First-principles data

We ran GGA-PBEsol on AlInO3 (space group R32, No. 155) (ε_biax = +1.6% in the (11-20) plane) and found that its perpendicular strain ε⊥ along the (11-20) normal is -1.310 %.

We ran GGA-PBE on NiAs-type MoN (space group P63/mmc) (-2.25% biaxial strain in the (11-20) plane) and found that its perpendicular strain ε⊥ along the (11-20) normal is 1.798 %.